Formula, Symmetry, System, Functional, Remark, Result
Al8CuAgW2, P312, "Ta_W center (next to 9 Al and 3 Cu), 1-in-6 replacement", r2SCAN, -, lattice parameter along the a axis 4.954 angstrom; c 8.619 angstrom; average nearest-neighbor distance at the 12-coordinate dopant site 2.803 angstrom; ΔV_atom/V_atom 0.640 %
SrTe (strontium telluride), P63/mmc, "(10-10) surface plane, 15.9 Å thin film", PBEsol, -, E_vac − E_VBM 5.12 eV
H4CuBO4Cl, P4/n, -, HSE06, doubtful, calculated widest gap in the density of states around EF 3.563 eV
La2PTe, R3m, -, r2SCAN, -, calculated band gap 0.00 eV
AlB2-type yttrium diboride, -, "Ba_Y center, 1-in-8 replacement", r2SCAN+SOC, -, N(E) within ~0.4 eV of EF 0.368 states/eV per atom
ZnRuTi2, P4/mmm, "H_i⁰ center, pure-element reservoirs, 32-atom supercell", WC, doubtful: it includes the strain energy of another functional's geometry, defect formation energy -0.04 eV
TiV5, C2/m, "(110) surface, 7.3 Å film", HSEsol, -, vacuum work function 3.85 eV
SnPb3S3Se(11-20) surface, R3m, 8.4 Å thin film, PBEsol, -, E_vac − E_VBM 4.43 eV
Zn5Zr4Ca(101) surface, P4/mmm, 6.6 Å thin film, PBEsol, -, vacuum work function 3.77 eV
Ge2C, I41/amd, -, LDA, -, N(E) within ~0.4 eV of EF 0.166 states/eV per atom
ZnFeTi4, P4/mmm, -, PBEsol+DMFT, -, maximum long-time d-shell magnetic moment in the paramagnetic phase 0.153 Bohr magnetons; instantaneous d-shell moment (maximum over sites) 1.699 Bohr magnetons; quasiparticle mass enhancement 1.201
LaNaC2O6, Pmc21, "Ge_C center (site 1 of 2), 1-in-8 replacement", DD-r2SCANH, -, calculated widest gap in the density of states around EF 8.116 eV; calculated HOMO-LUMO energy gap ΔEHL 8.116 eV
Cs2GeCl5Br(100) surface, I4mm, 14.7 Å thin film, HISS, -, E_vac − E_VBM 8.07 eV
ordered Hg0.5Zn0.5S(11-20) surface, R3m, 7.9 Å thin film, HSE06, -, surface energy γ 0.25 J/m^2
Al7Cu2Hf3, R-3m, -, r2SCAN, -, lattice parameter along the a axis 5.241 angstrom; c 24.29 angstrom; calculated density 7.340 g/cm^3; mean distance to the closest neighbouring atom 2.618 angstrom; minimum distance between any two atoms 2.465 angstrom
PtMg2SrGe, I4mm, -, r2SCAN, -, average volume per atom 22.5 Å^3/atom